Computed values

| Crystal | Symmetry | System | Method | Remark | Result |
|---|---|---|---|---|---|
| process Si(OH)₂(CH₃)(NHSiH₃) + HF → SiF(OH)₂(CH₃) + SiH₃(NH₂) in the aqueous phase | - | undissociated molecules at 1 mol/L in pure water, no explicit solvent | ωB97M-V/C-PCM//B3LYP-D4 | checked against only a few measurements | ΔG_rxn at 25 °C -78.0 kJ mol⁻¹ |
| gas-phase reaction Ga(acnac) → Ga + acnac | - | acnac: 4-methylamino-3-penten-2-onato | a collision-limit estimate on ωB97M-V//PBE0-D3(BJ) | not checked against measurements | upper-bound log10 k(p→∞) at 200 °C, with k in s⁻¹ -26.0; upper-bound log10 k(p→∞) at 300 °C, with k in s⁻¹ -18.4; upper-bound log10 k(p→∞) at 400 °C, with k in s⁻¹ -13.1 |
| amorphous In-Ga-O with In:Ga = 1:1 | - | In atom (neighbours O at 2.10, 2.19, 2.23, 2.27, 2.31, 2.49 and 2.62 Å; nearest metal Ga at 3.13 Å; 4.01 Å from the defect) at an O vacancy (charge +1; the missing O was bonded to 2 In and 1 Ga; nearest metals Ga at 2.0 Å, In at 2.1 Å, In at 2.2 Å, Ga at 3.7 Å and In at 3.7 Å) | HSE06 on r2SCAN geometries | a learned potential made the glass; this form is never the stable one in HSE06 | s-orbital spin population in the atom's PAW sphere 0.003 electrons; p-electron spin moment of the atom within its PAW sphere 0.000 electrons; d spin density integrated over the atom's PAW sphere 0.000 electrons |
| amorphous InGaZnO4 | - | Ga atom (with a share of the trapped electrons; neighbours O at 1.90, 1.91, 1.92 and 2.32 Å; nearest metal Ga at 2.71 Å; 1.67 Å from the defect) at an O vacancy (charge 0; the missing O was bonded to 1 In, 2 Ga and 1 Zn; nearest metals Ga at 1.5 Å, Ga at 1.7 Å, Zn at 2.2 Å, In at 2.4 Å and Ga at 3.5 Å) | HSE06 on r2SCAN geometries | such values missed their lab check; a learned potential made the glass; the sign means little, as η is near 1 | C_Q (e²qQ/h) of ⁷¹Ga 7.2 MHz; electric field gradient asymmetry parameter 0.89 |
| elementary step H₂O* → OH* + H* on the Si termination of tetragonal MoSi₂(112) at 14.5 nm⁻² O precoverage | - | 1.24 nm² cell | rev-vdW-DF2 | not checked against measurements; the surface itself rearranges; the layer rearranges into a lower form than its reference; the layer has a lower arrangement that the search missed; may include a further rebuilding of the surface | reaction energy with each species adsorbed separately -0.32 eV |
| a-HfO₂ with a surface OH coverage of 6.7 per nm² | - | tetrakis(dimethylamido)hafnium adsorbed on a full inhibitor layer of trimethoxy(phenyl)silane (bound by SiPh(OMe)3 + H* → SiC8H11O2* + CH4O; 2.5 per nm²), less one molecule per cell,, 1.19 nm² cell | r2SCAN+rVV10 | not checked against measurements; one patch of a glass that a learned potential made; the reference layer relaxed to a lower form | molecular ΔE_ads (negative for binding) -0.97 eV |
| GaF₃(011̄2) carrying one additional GaF₃ formula unit | - | reaction Ga* + 3 F* + 2 CH4(g) → GaF(CH3)2(g) + 2 HF(g) at the added Ga atom (originally bonded to 6 F), 2.01 nm² cell | rev-vdW-DF2//r2SCAN+rVV10 | r2SCAN+rVV10 missed its lab check on which materials etch | overall ΔE per removed atom 3.64 eV |
| zirconium–indium neutral-atom pair in isolation | - | lowest electronic state found, positive if the In end is positive | scalar-relativistic r2SCAN | - | dipole moment function μ(R) at R = 1.3 Å -1.54 D; dipole moment function μ(R) at R = 1.4 Å -1.74 D; dipole moment function μ(R) at R = 1.5 Å -3.94 D; dipole moment function μ(R) at R = 1.6 Å -3.15 D; dipole moment function μ(R) at R = 1.8 Å -3.49 D; dipole moment function μ(R) at R = 2 Å -1.69 D |
| breakdown of CH₃C(C)(CH₃)NH₂ already adsorbed on molybdenum (110) into CH₃C(C)CH₃* and NH₂* | - | - | rev-vdW-DF2 | not checked against measurements | reaction energy with each species adsorbed separately -0.61 eV |
| the gas-phase dissociative ionization e⁻ + NF2Cl → NF2 + Cl⁺ + 2 e⁻ | - | - | CCSD(T)//ωB97X-D3(BJ) | not checked against measurements | thermochemical threshold at 0 K 14.37 eV |
| oxygen interstitial (O_i) in a-In-Ga-Zn-O with In:Ga:Zn = 4:1:1 | - | charge 0, as a peroxide ion, with O bonded to In at 2.15 Å, In at 2.37 Å, and O bonded to In at 2.15 Å, In at 2.28 Å, In at 2.38 Å | r2SCAN | a learned potential made the glass | interatomic distance in the O–O bond 1.490 Å; highest defect-mode frequency in the harmonic, fixed-host approximation 849 cm-1; Bader charge averaged over those O atoms -0.72 e |
| non-crystalline HfSiO₄ | - | one N2 molecule, at one cell's bottleneck, in a ring of 3 Hf, 4 Si and 7 O atoms, centred 1.52 Å from the nearest atom of the undisturbed glass, closest contact N to Hf 2.27 Å | r2SCAN on r2SCAN+rVV10 geometries | not checked against measurements; a learned potential made the glass | activation energy for permeation, from the gas phase to the top of the easiest path through the glass 2.12 eV; energy barrier for diffusion along the easiest path through the glass (highest point minus lowest-energy site) 2.16 eV |
| β-Si₃N₄ | P6₃/m, no. 176 | (O(N)–Ge(Si)) defect complex, charge -1, Cs symmetry, atom: the defect's O, with 2 Si as neighbours | HSE06 at r2SCAN's lattice | - | largest wavenumber from the one-atom partial Hessian (rest of the lattice frozen) 899 cm-1 |
| Cu | Fm3̄m, no. 225 | Re_Cu at the 60° 1/2⟨110⟩ dislocation, Burgers vector 1/2⟨110⟩, line along ⟨110⟩, glide plane (111), one defect per 7.6 Å of line | PBEsol | - | nearest-neighbor distance of Re at the dislocation core 2.5 Å; Löwdin Q(Re), core site -0.58 e; distance from the dislocation core center to the most stable site 3.5 Å; percentage excess in Voronoi volume at its preferred site in the pristine core 5.9 % |
| amorphous silicon oxycarbide with 9% C and no H (modelled as Si42C10O64) | - | one HF molecule, at one cell's lowest site, centred 2.59 Å from the nearest atom of the undisturbed glass, closest contact H to O 1.71 Å, at rest | r2SCAN+rVV10 | the glass is a bond-switching model; for the intact gas, which may also react with the glass | highest harmonic frequency of the guest (host atoms fixed) 3630 cm-1; guest harm. vib. freq. (2nd highest, glass fixed) 720 cm-1; 3rd highest harmonic vibrational wavenumber of the guest in the rigid glass 570 cm-1; 4th highest harmonic frequency of the guest (host atoms fixed) 170 cm-1; 5th highest harmonic frequency of the guest (host atoms fixed) 110 cm-1; 6th highest harmonic frequency of the guest (host atoms fixed) 80 cm-1 |
| polar Pca2₁ phase of Hf₀.₅Zr₀.₅O₂ with 3.12 cat.% Sc and 3.12 cat.% P | - | stress-free, one quasi-random Hf15Zr15ScPO64 cell | HSE06 | not checked against measurements | K_VRH 195 GPa; shear modulus (Voigt–Reuss–Hill average) 99 GPa |